SrPbBi2TiNb2O12 (I4mm) was studied in r2SCAN+rVV10, where its atomic volume equals 13.0 A^3/atom.

The (001) surface plane of V4BaO8 (C2/m) was studied in r2SCAN+U, where its H2O adsorption energy at a metal or metalloid cation site equals -1.24 eV, its CO adsorption energy at a metal or metalloid cation site equals -0.31 eV and its ΔΔE_ads(CO − H2O) at a metal/metalloid ion site equals 0.93 eV.

MnFe (Pmma) was studied in r2SCAN, where its density ρ equals 6.88 g/cm3, its ΔE vs. competing phases equals 138 meV per atom, its energy of cohesion equals 3.81 eV per atom and its DOS at EF equals 0.57 per eV per atom.

B2 OsSi was studied in r2SCAN, where its shear elastic modulus equals 147 GPa and its modulus of elasticity equals 383 GPa.

Within r2SCAN+U, CuLu3O6 (P-1) is found to have a density ρ of 9.32 g/cm3 and a ΔE vs. competing phases of 34 meV per atom.

Cs6BaBr8 (R-3) was studied in r2SCAN+rVV10, where its density ρ equals 3.91 g/cm3, its ΔE vs. competing phases equals 52 meV per atom and its energy of cohesion equals 3.36 eV per atom.

Within RPBE, the (100) surface of NaNi4Zn8 (I4/mmm) (remark: relaxed again to a volume 8% larger than its try's) is found to have an E_ads(H) from RPBE of -0.33 eV, an E_ads of CO (RPBE) of -1.193 eV and a RPBE ΔΔE_ads (H − CO) of 0.86 eV.

Within r2SCANh, stannite-type CdCu2SiTe4 is found to have a net magnetic moment μ of 0.00 μB/atom.